With PET-OMat-S (machine-learned potential), we obtain for hexagonal Ta₂Ti₃Si [P6₃/mmc] (remark: doubtful: it relaxed to a cell whose proportions differ from the given one's by over 8%) an incompressibility of 142 GPa.

Calculations on orthorhombic CdHg₃S₃Se [Amm2] with r2SCAN meta-GGA yield an incompressibility of 56 GPa.

Calculations on inverse perovskite Ba₃PbO with PBE+D3(BJ) yield an incompressibility of 37 GPa.

Calculations on rhombohedral GaAs [R3̄m] with DFT (PBE) yield an incompressibility of 56 GPa. In experiments on GaAs (zincblende, F-43m), the bulk modulus is 77 GPa.

Calculations on Cd3ZnS3Se [Pm] with PET-MAD-S 1.6 (machine-learned potential) yield an incompressibility of 61 GPa.

Calculations on rhombohedral YSc₃As₄ [R3̄m] with PET-OMAD-S (machine-learned potential) yield an incompressibility of 83 GPa.

Calculations on rhombohedral ScZnInO₄ [R3m] with DFT-LDA yield an incompressibility of 169 GPa.

Calculations on rhombohedral GeSc₂Te₄ [R3̄m] with rVV10 yield an incompressibility of 34 GPa.

Calculations on Cs2SnBr6 [Fm-3m] (on the lattice of Cs2SnI6) with r2SCAN+SOC yield an incompressibility of 1 GPa.

With DFT (PBE), we obtain for cubic TiC [Fm3̄m] (at the lattice parameters of HfC) an incompressibility of 104 GPa. In experiments on unstrained TiC (rock-salt, Fm-3m), the bulk modulus is 242 GPa.

Calculations on rhombohedral Sn₄S₇Se [R3m] with PET-MAD-S 1.6 (machine-learned potential) yield an incompressibility of 46 GPa.

With MACE-MPA-0 (machine-learned potential), we obtain for monoclinic InCu₇O₄ [C2/m] an incompressibility of 66 GPa.

With PET-OMat-S (machine-learned potential), we obtain for triclinic Sc₂AlGaN₄ [P1̄] (P1̄ site ordering, fraction of unlike pairs = 80%) an incompressibility of 199 GPa.

Calculations on cubic SrSnO₃ [Pm3̄m] with rigid-ion Morse (force field) yield an incompressibility of 155 GPa.

With MACE-MPA-0 (machine-learned potential), we obtain for monoclinic MgCd₂ZnSe₄ [Pm] an incompressibility of 44 GPa.